Computed values

Q: What does DFT-r2SCAN give for TaV2Ni6Zn3 (#65)?
A: The mean distance from Ta to its 12 nearest neighbours is 2.627 Å.

Task: estimate the DFT-r2SCAN result for Mg5ZrTa3 (#44).
Answer: mean distance from Ta to its 12 nearest neighbours 3.066 Å

Task: estimate the DFT-PBEsol result for TaTi4Tl3 (#65).
Answer: mean distance from Ta to its 12 nearest neighbours 3.009 Å

Task: estimate the DFT-r2SCAN result for TaV3Pt12 (#42).
Answer: mean distance from Ta to its 12 nearest neighbours 2.773 Å